Computed values

aminated monoclinic HfO2(001), with 3.8 bridging NH2 and 3.8 bridging OH per nm², surface Hf atom (bonded to 6 O, and to O of the adsorbate; 1.6 Å below the adsorbate-free surface's top heavy atom) beside reacted HCOOH (split into CHO2 (on Hf) and H (on N)), coverage 0.95 per nm² by r²SCAN on r²SCAN+rVV10 geometries (remark: the surface is metastable, as it has a lower form; other products may be lower) → ground-state partial charge on Hf from Bader analysis 2.63 e, Hf Bader charge (core-hole state, incl. hole charge) 2.78 e